Calculated properties

According to PBE, orthorhombic GeNiPtSi (space group Pmn2_1) ((100)-plane biaxial strain: +2.4%, cell clamped out of plane) has a mean NN distance of 2.424 angstrom, a minimum first-shell coordination distance d_min of Ni of 2.470 angstrom and a distance from Ni to its farthest first-shell neighbor of 3.021 angstrom.